Computed values

## gaseous Pt(O2CH)⁺, singlet, cation of: (formato)platinum
ωB97X-D3(BJ) results
E_ZPE: 0.652 eV
lowest harmonic frequency: 355 cm-1
harmonic wavenumber of the highest-frequency mode: 3194 cm-1